Computed values

GGA-PBEsol run on K4PtNiH4 (P4/mmm), (110) surface, 11.4 Å film finished: surface energy γ = 0.23 J m-2
Stillinger-Weber (force field) run on Hg2ZnS2Se (P3m1), (11-20) surface, 10.4 Å film finished: surface energy γ = 0.68 J m-2
DFT-LDA run on Ge1 Te4 Zr1(110) surface (#36), 3.8 Å film (remark: doubtful: it includes the strain energy of another functional's geometry) finished: surface energy γ = 0.51 J m-2
r2SCAN meta-GGA run on Ir2 Si2 Ta1 Zr1(100) surface (#31), 5.8 Å film finished: surface energy γ = 2.79 J m-2
PET-OMAD-S (machine-learned potential) run on Ta2NbGe6 (C222), (001) surface, 13.5 Å film finished: surface energy γ = 1.76 J m-2
GGA-PBEsol run on O2 Ti1(010) surface (#62), 5.6 Å film finished: surface energy γ = 0.30 J m-2; vs experiment: O2 Ti1 (rutile, P42/mnm): mean surface energy 2.2 J/m² (calorimetry)
AM05 run on wurtzite AlN (P63mc), (11-20) surface, 9.4 Å film finished: surface energy γ = 2.52 J m-2
GGA-PBEsol run on Ag2 Cu1 Sn1(100) surface (#31), 6.9 Å film finished: surface energy γ = 0.85 J m-2
SevenNet-0 (machine-learned potential) run on Al2 Ni1 Ru1(110) surface (#123), 6.3 Å film finished: surface energy γ = 1.71 J m-2
r2SCAN meta-GGA run on GeSi2C2Sn (Imm2), (100) surface, 9.3 Å film finished: surface energy γ = 1.64 J m-2
DFT-LDA run on ordered In0.5Ga0.5P0.25As0.75(11-20) surface (#160), 6.1 Å film finished: surface energy γ = 0.71 J m-2
non-SCC DFTB (tight binding) run on C1 Si2(100) surface (#74), 7.7 Å film finished: surface energy γ = 0.76 J m-2